Calculated properties

Compound; Symmetry; System; Theory; Remark; Result
Al3Zr; I4/mmm; jump of one host Al atom into a neighboring Al vacancy, 2.93 Å jump with fractional vector -0.5, 0, 0.12, from the 4d Al site to the 4e Al site, D023 structure; RPBE + a wind-force scattering model; "the same calculation in r2SCAN missed its lab check; the scattering model may not suit this case; its sign is often wrong in transition metals"; electron-wind coefficient K = Z*_wind ρ for current along the jump (negative for a push along the electron flow) -70 μΩ-cm
low-density a-InGaZnO4 model with ρ = 5.53 g·cm⁻³; -; O atom (neighbours Ga at 1.84 Å (which has 4 O), Zn at 1.98 Å (4 O), In at 2.17 Å (5 O), Ga at 2.27 Å (5 O)), defect-free, quenched sample 1, 1 eV broadening, energy scale calibrated to ZnO's measured peak; r2SCAN with half a core hole; "not checked against measurements; a learned potential made the glass"; "maximum cross-section σ_max of the 1st of 3 O K-edge absorption peaks 1.36 Mb; O K-edge XAS peak cross-section (peak 2 of 3) 0.72 Mb; O K-edge XANES peak cross-section (peak 3 of 3) 0.76 Mb"
gaseous GaF3; -; -; ωB97X-D3(BJ); -; permanent dipole moment 0.02 D
first transition state in the aqueous cleavage of the Si-O bond of SiF-O at a corner of the cage Si4O6, whose other corners bear H (a cluster model of SiO2) by HF2⁻; -; "3 further explicit waters, etchant at 1 mol/L, associative path; at this point: Si-F forms"; B3LYP-D4/C-PCM; -; "Si–O distance to the leaving group 1.639 angstrom; unsigned wavenumber of the imaginary mode 30 cm-1; length of the forming Si–F bond 2.711 angstrom; angle between the forming bond and the leaving-group bond 77 degrees"